Simulation summary

Crystal & Symmetry & Functional & net magnetization [μ_B/atom] \\
\hline
Fe2PtCl8 & C2/m & r2SCAN+U+rVV10 & 0.00 \\
U2TiSe6 & C2/m & r2SCAN+rVV10 & 0.00 \\